Computed values

According to r2SCAN, near-interface Fe_In after H addition in a stack of amorphous Al$_{2}$O$_{3}$ on (001)-oriented bixbyite In$_{2}$O$_{3}$ (depth into In$_{2}$O$_{3}$ (bixbyite) from interface 1: 3.7 Å) (remark: one site in one model; one charge is only metastable; the same calculation in HSE06 missed its lab check) has a transition level above valence band of bixbyite In2O3 (+1/0) of 2.26 eV.